Computed values

| crystal | space group | case | theory | result |
|---|---|---|---|---|
| Sb$_{2}$AsI$_{9}$Br$_{6}$Cl$_{18}$ | P-1 | - | hybrid DFT (HSE06) | calculated electronic band gap 1.30 eV |
| AgNpO$_{4}$ | Cmmm | - | hybrid DFT (HSE06) | calculated direct gap E$_{g}$^dir 1.53 eV |
| Ca$_{2}$CuAl$_{2}$Si$_{3}$ | P3m1 | - | DFT-PBEsol | average formation energy E$_{f}$ for a vacancy set 1.43 eV |
| danburite (CaSi$_{2}$B$_{2}$O$_{8}$) | - | - | hybrid DFT (HSE06) | calculated direct gap E$_{g}$^dir 7.68 eV |
| BaIr2Al9 | P6/mmm | - | DFT (r2SCAN) | B$_{0}$ 93 GPa |
| LiTh$_{2}$N$_{3}$ | Immm | - | DFT-PBEsol | calculated electronic band gap 0.00 eV |
| ZnGaSbTe | Pmm2 | - | r2SCAN+rVV10 | static relative permittivity ε$_{r}$ screening a point charge 13.0 |
| Ge$_{5}$Te$_{2}$S$_{8}$ | I-4 | neutral Ge vacancy defect | DFT (r2SCAN) | vacancy-induced change in total magnetic moment 0.00 Bohr magnetons |
| ZrTiSi | I4/mmm | (0 0 1) facet | DFT (r2SCAN) | E$_{surf}$ 1.83 J/m^2 |
| Hf$_{2}$AuC | P4/nmm | - | DFT (r2SCAN) | theoretical density 14.64 g/cm^3; signed distance to the hull of all other phases (positive above) 61 meV/atom; crystal binding energy relative to isolated atoms 6.72 eV/atom; total density of states (TDOS) at E$_{F}$ 0.39 per eV per atom |
| TcGa31Sn8Sb16Te7I | Cm | (010) surface | r2SCAN+rVV10 | E$_{surf}$ 0.63 J/m^2 |
| Zn$_{4}$PS$_{2}$I | I-4 | - | hybrid DFT (HSE06) | calculated electronic band gap 2.70 eV |
| BaSc2RuSb | I4/mmm | - | r2SCAN+rVV10 | magnetic moment per atom 0.00 μ_B/atom |
| Na$_{3}$ScCl$_{6}$ | P6$_{3}$/mcm | - | r2SCAN+rVV10 | shear modulus 10 GPa; Young's modulus of elasticity 25 GPa |
| Li$_{5}$AuO$_{4}$ | C2/m | - | DFT (r2SCAN) | heat of formation -1.66 eV/atom |
| Eu$_{3}$GaO | Pm-3m | - | DFT (r2SCAN) | shear modulus 26 GPa; Young's modulus of elasticity 67 GPa |